Simulation summary

Task: estimate the HISS result for a 2D form of MnS2O6F2 in #147 (layer count 3).
Answer: effective mass of electrons 0.59 m_e

Task: estimate the r²SCAN result for the (010) surface of LaO2 in C2/m (6.1 Å film).
Answer: surface formation energy 1.08 J m⁻²

Q: What does PBEsol+D3 give for Mg2Ge2PSbAs2 in C2?
A: The effective mass of electrons is 0.08 m_e.

Q: What does GGA-PBEsol give for V2CrCo in P4/mmm?
A: The bulk elastic modulus is 234 GPa.

Task: estimate the vdW-DF result for Si replacing Ru in orthorhombic RuB2 (x_Si = 12.5%).
Answer: DOS near EF (about ±0.4 eV) 0.265 states/eV per atom

Q: What does HISS give for N substituting for O (site 1 of 2) in Ti2O3 in Immm (1 in 27) (remark: doubtful: the cell isn't fully relaxed)?
A: The DOS near EF (about ±0.4 eV) is 0.116 states/eV per atom.

Task: estimate the r²SCAN result for Rb3TlLa2In2O8 in C2/m (remark: doubtful).
Answer: effective mass of electrons 0.35 m_e

Q: What does HSE give for Se replacing Cl (4-fold site) in rubidium silver bismuth chloride Rb2AgBiCl6 in #87 (1-in-18 replacement)?
A: The theoretical widest gap in the density of states around EF is 2.506 eV and the theoretical energy gap between occupied and unoccupied states is 0.000 eV.

Task: estimate the BEEF-vdW result for Si substituting for O in rutile VO2 in P42/mnm (1 in 16).
Answer: DOS near EF (about ±0.4 eV) 0.443 states/eV per atom, spin polarisation in the vicinity of the Fermi level 94.65 %, cell spin magnetic moment 12 Bohr magnetons and largest local magnetic moment (spin contribution) 1.754 Bohr magnetons

Q: What does r²SCAN give for the (11-20) surface of Co3PdNi2 in P3m1 (6.3 Å film)?
A: The average distance from each atom to its closest neighbor is 2.380 Å, the film thickness (nucleus to nucleus) is 5.615 Å and the shortest nearest-neighbor distance is 2.295 Å.

Task: estimate the GGA-PBEsol result for Rh replacing Cu in Pt2CuAl intermetallic in #123 (1-in-8 replacement).
Answer: DOS near EF (about ±0.4 eV) 0.353 states/eV per atom

Task: estimate the r2SCAN+SOC result for Au6In5Bi intermetallic in #155 (remark: doubtful).
Answer: energy of mixing ΔE_mix (reference states: AuBi and AuIn, both in space group P63/mmc) -3.550 meV/atom